Calculated properties

HSE06 hybrid DFT predicts that Fe2Pt4Ni3 [C2/m] has a near-Fermi-level density of states (DOS, window half-width ≈ 0.4 eV) of 0.328 states/eV per atom, a spin polarisation in the vicinity of the Fermi level of -36.65 % and a maximum atom-resolved spin moment of 3.637 Bohr magnetons.
DFT (PBEsol) gives ZnAuSr [Pnma] a near-Fermi-level density of states (DOS, window half-width ≈ 0.4 eV) of 0.569 states/eV per atom, a GH of 19.74 GPa, a VRH Young's modulus of 52.99 GPa, a largest normal-mode wavenumber at the simulation cell's Brillouin-zone center of 156.8 cm⁻¹, a Poisson's ratio (Hill) of 0.342 and a longitudinal sound speed in the polycrystalline material of 3.116 km s⁻¹.
SG4 gives AlTa6Ti8 [R-3] (remark: doubtful: it includes the strain energy of another functional's geometry) a formation energy from the elements of 0.02 eV atom⁻¹.
PET-OMat-S (machine-learned potential) gives La6In2CN [Fm-3m] a formation energy from the elements of -0.64 eV atom⁻¹.
PET-OMAD-S (machine-learned potential) gives the (11-20) face of Al3Cu2Ta3 [P3m1] (8.7 Å thick layer) a surface energy γ of 1.71 J/m².
SG4 gives the (010) face of CaCs2ClI3 [Immm] (15.1 Å thick layer) a VBM depth below vacuum of 5.36 eV.
r2SCAN meta-GGA predicts that V_C^{×} (site 4 of 5) in WTaTi3C5 [R3m] (40-atom supercell, referenced to the pure elements) has a formation energy E_f of 0.13 eV.
r2SCAN+rVV10 predicts that Ni_Mg in cubic magnesium nitride (on 1 of 24 sublattice sites) has a substitution energy E_sub of 2.64 eV.
HSE06 hybrid DFT predicts that PbSrBaF6 [Imm2] has a calculated bandgap energy of 6.35 eV.
DFT-LDA predicts that the (110) face of Co2HfSc [P4/mmm] (4.4 Å thick layer) (remark: doubtful: it includes the strain energy of another functional's geometry) has a surface energy γ of 2.06 J/m².
EV93 gives Bi_Mn in manganese aluminum [P4/mmm] (25% Bi doping) a near-Fermi-level density of states (DOS, window half-width ≈ 0.4 eV) of 0.624 states/eV per atom, a spin polarisation in the vicinity of the Fermi level of -34.14 %, a net spin magnetic moment per cell of 8.154 Bohr magnetons and a maximum atom-resolved spin moment of 2.901 Bohr magnetons.
r2SCAN-L predicts that Pd3Ni2Ir4 [Immm] (remark: doubtful: it includes the strain energy of another functional's geometry) has a ΔH_mix relative to Ir4Ni5 (I4/mmm) and Ir4Pd5 (I4/mmm) of 30.67 meV atom⁻¹.
WC predicts that Al_Sn in SnAu8 [I4/mmm] (on 1 of 8 sublattice sites) has a near-Fermi-level density of states (DOS, window half-width ≈ 0.4 eV) of 0.303 states/eV per atom.
PET-OMat-S (machine-learned potential) gives the (100) face of AlBa2LiS4 [P2_1/m] (13.7 Å thick layer) a surface energy γ of 0.53 J/m².
rVV10 predicts that Sb_Nb (site 2 of 2) in MoNb2SnS8 [P3m1] (on 1 of 6 sublattice sites) has a near-Fermi-level density of states (DOS, window half-width ≈ 0.4 eV) of 0.366 states/eV per atom, a spin polarisation in the vicinity of the Fermi level of -1.35 % and a maximum atom-resolved spin moment of 0.124 Bohr magnetons.
SevenNet-l3i5 (machine-learned potential) predicts that Si_C^{×} (site 2 of 2) in GeSi11C2 [Cm] (28-atom supercell, referenced to the pure elements) has a formation energy E_f of -0.36 eV.